First-principles data

hydroxylated α-Al2O3(0001) surface with 15.3 bridging OH groups per nm², band of the O-H stretch of hydrogen-bonded OH bonded to two Al and Hf (2 modes per cell) at the reacting site after the step O-H* + HfCl4 → O-HfCl3* + HCl, 1.4 nm² cell / r2SCAN+rVV10 (remark: such values missed their lab check in r2SCAN+rVV10; the product may have lower forms; rough for a hydrogen-bonded group) / Morse-corrected vibrational frequency: 3158 cm⁻¹
AlN(10-10) fully covered with Al–NH2 and N–H groups (one adsorbate per top-layer Al or N), band of the antisymmetric N-H stretch of weakly hydrogen-bonded NH2 bonded to Al (2 modes per cell) at the reacting site before the step N-H* + SiMe3(NMe2) → N-SiMe3* + HNMe2, 0.9 nm² cell / r2SCAN+rVV10 (remark: rough for a hydrogen-bonded group) / Morse-corrected vibrational frequency: 3397 cm⁻¹
β-Si3N4(0001) (NH2: 6.0 nm⁻², NH: 6.0 nm⁻²), band of the antisymmetric N-H stretch of weakly hydrogen-bonded NH2 bonded to Si (the lower in wavenumber of 2 such; one mode per cell) at the reacting site after the step Mo(CO)6 → Mo(CO)5* + CO, 1.5 nm² cell / r2SCAN+rVV10 (remark: such values missed their lab check in r2SCAN+rVV10; the product may have lower forms; rough for a hydrogen-bonded group) / Morse-corrected vibrational frequency: 3442 cm⁻¹
hydroxylated α-cristobalite SiO2(101) (single silanols, 4.9 OH/nm²), band of the O-H stretch of hydrogen-bonded OH bonded to Si (the higher in wavenumber of 2 such; one mode per cell) at the reacting site after the step O-SiH3* + H2O → O-SiH2(OH)* + H2 (earlier: SiH3(NiPr2) binds at O-H and loses NiPr2 as HNiPr2), 1.6 nm² cell / r2SCAN+rVV10 (remark: such values missed their lab check in r2SCAN+rVV10; the product may have lower forms; rough for a hydrogen-bonded group) / Morse-corrected vibrational frequency: 3387 cm⁻¹